At the DFT-r2SCAN level, L12 NbRu₃ (Pm-3m) (-2.4% uniaxial strain parallel to [110]) shows an atomic volume of 14.4 Å³ per atom. According to DFT-HSE06, monoclinic PbSn₄Se₅ (C2/m) (ε_biax = +2.4% in the (001) plane, all other strains zero) has a computed energy band gap of 0.00 eV. According to DFT-PBEsol, monoclinic In₄NP₂As (C2) has an energy measured from that of the Pmm2 ordering with an unlike-pair fraction of 29% of -27.83 meV per atom. At the DFT-PBEsol level, ZrMnIr (Imma) (+1.5% biaxial strain in the (001) plane, other dimensions held) shows a mean density of states in a window of roughly ±0.2 eV centred on E_F of 1.005 states/eV per atom, a highest spin magnetic moment among all atomic sites of 2.324 Bohr magnetons, a strain energy per atom of 9.414 meV per atom and a mean biaxial stress (tension positive) of 6.451 GPa. At the DFT-PBEsol level, tetragonal HfTiRh₆ (P4/mmm) ((001) in-plane biaxial strain of +2.4%) shows an atomic volume of 14.6 Å³ per atom. At the PET-OMat-S (machine-learned potential) level, tetragonal EuCuSF (P4/nmm) (+2% uniaxial strain parallel to [001]) shows a strain energy per atom of 1.412 meV per atom and a longitudinal stress in uniaxial tension (+) or compression (−) of 1.395 GPa. According to PET-OMat-S (machine-learned potential), tetragonal YFeB (P4/nmm) (remark: without LO-TO splitting) has a top zone-centre optical mode of 530 cm^-1. According to DFT-r2SCAN, tetragonal CaPt₂AlSn (P4/nmm) (-2% uniaxial strain parallel to [110]) has a mean lateral strain ε_lat of 0.839 %. At the HISS level, ScBi3Fe2O9 (C2/m) shows a total magnetic moment per atom of 0.67 μB/atom. At the r2SCAN+D3(BJ) level, monoclinic C₂H₆Hg (P2₁/c) (remark: doubtful) shows a c lattice constant of 7.397 Å. According to DFT (LDA), tetragonal Zn₂SiO₄ (I-42d) (-3% uniaxial strain parallel to [001]) has an effective mass of electrons of 0.34 m₀. At the DFT-r2SCAN level, cubic YB₁₂ (Fm-3m) shows an a of 7.492 Å, a theoretical density of 3.453 g/cm³ and a mean distance to the closest neighbouring atom of 1.801 Å. When it is measured, a = 7.503 Å (UB12 type) and the density is 3.444 g/cm³ (UB12 type, powder, X-ray density). According to DFT-r2SCAN, BaCdPt (P4/nmm) (-1.2% biaxial strain in the (001) plane) has an a of 4.471 Å, a c lattice constant of 8.146 Å, a theoretical density of 9.072 g/cm³, a mean distance to the closest neighbouring atom of 3.019 Å, a smallest first-neighbour distance of platinum of 2.871 Å and a maximum distance from Pt to its first-shell neighbors of 2.871 Å. According to DFT-HSE06, Cd8SeS3Te4 (Pm) (at 1 GPa) has an a of 7.604 Å, a cell parameter along the b axis of 4.390 Å, a c lattice constant of 14.61 Å, a theoretical density of 5.480 g/cm³, a mean distance to the closest neighbouring atom of 2.643 Å and a smallest first-neighbour distance of sulfur of 2.527 Å. At the PET-MAD-S 1.6 (machine-learned potential) level, Sc2InB2N5 (R3m) (at 1.5 GPa) shows an atomic volume of 11.5 Å³ per atom. According to DFT (LDA), orthorhombic Ag₉Li (Pmmm) (remark: doubtful: the k-mesh, or the interpolation on it, may be too coarse) has a mean density of states in a window of roughly ±0.2 eV centred on E_F of 0.274 states/eV per atom. At the DFT-r2SCAN level, trigonal Sr₂SH₂ (P-3m1) (+4.5% [1-100]/[0001] shear strain) shows a computed smallest valence-to-conduction band gap at the same k-point of 3.357 eV. According to PBEsol+DMFT, trigonal BaScCoO₆ (P312) (constrained to the BaScIrO₆ lattice) has a computed energy band gap of 0.00 eV. At the DFT-r2SCAN level, monoclinic Nb₄Mo₈IrRh₃ (Cm) ((001) in-plane biaxial strain of +3%) shows an a of 10.35 Å, a cell parameter along the b axis of 10.32 Å, a c lattice constant of 7.106 Å, a theoretical density of 10.33 g/cm³, a mean distance to the closest neighbouring atom of 2.589 Å and a smallest first-neighbour distance of molybdenum of 2.471 Å. According to MS0, monoclinic ScBi₂SeS₃Cl (Cm) (ε_biax = +1.5% in the (001) plane, all other strains zero) has a computed energy band gap of 2.08 eV. At the SevenNet-0 (machine-learned potential) level, tetragonal UCuP₂ (P4/nmm) shows an atomic volume of 16.5 Å³ per atom. According to DFT-PBEsol, orthorhombic BiNbO₄ (Cmc2₁) (remark: doubtful) has an effective mass of electrons of 0.77 m₀. According to SOGGA, rhombohedral TaNb₂Mo₄ (R3m) (remark: doubtful: it includes the strain energy of another functional's geometry) has a ΔE_f of 0.32 eV/atom. At the BLYP level, tetragonal TaRhAuZn (I-4m2) shows a computed energy band gap of 0.00 eV. At the SevenNet-l3i5+D3(BJ) (machine-learned potential) level, triclinic BaSrY₂O₅ (P-1) (P-1 ordered phase, 0% dissimilar pairs) shows a ΔE_f of -3.19 eV/atom. At the DFT-r2SCAN level, Fr5BrClI3 (P1) (Cm order with 42% unlike pairs) shows an energy measured from that of the Cm ordering with an unlike-pair fraction of 37% of -0.372 meV per atom. At the rMS-RPBEl level, Cs2FeBrF6 (I4/mmm) (+1.2% uniaxial strain along [110]) shows a total magnetic moment per atom of 0.30 μB/atom. According to optPBE-vdW, tetragonal Ba₅Sn (P4/mmm) has a mean density of states in a window of roughly ±0.2 eV centred on E_F of 1.507 states/eV per atom. At the rev-vdW-DF2 level, orthorhombic SiI₃At (Pmn2₁) (at 4 GPa) shows an effective mass of electrons of 0.47 m₀. According to SevenNet-0 (machine-learned potential), Pd6CoAl2 (Fmmm) (remark: doubtful: it relaxed to a cell whose proportions differ from the given one's by over 8%) has an atomic volume of 14.5 Å³ per atom. According to DFT-PBEsol, CdSc2SiO6 (R3) has a computed energy band gap of 3.54 eV. At the SCAN level, monoclinic Sc₃GaAl₂N₆ (Cm) (-1.6% uniaxial strain parallel to [001]) shows a harmonic mean of the directional hole effective masses of 0.608 m₀, a strain energy per atom of 2.772 meV per atom and a longitudinal stress in uniaxial tension (+) or compression (−) of -4.115 GPa.